* PbKSb in P63mc: PBEsol (remark: doubtful) mean electronic dielectric constant ε∞ 13.88, Tr(κL)/3 at 300 K 1.154 W/m·K, κ_lat ⊥ c at 300 K 1.297 W/m·K, c-axis lattice thermal conductivity at 300 K 0.868 W/m·K, orientation-averaged phonon thermal conductivity at 300 K for isotopically pure material 1.156 W/m·K, static refractive index n(0) averaged over directions 3.725
* YLaNa2Se4 in P2/m: PBEsol B0 38 GPa
* Mg2SeTe in R-3m: TASK orientationally averaged effective hole mass (harmonic average) 0.380 m₀
* AlGaNSb in R3m: rVV10 density of states N(E) averaged over approximately EF ± 0.2 eV 0.210 states/eV per atom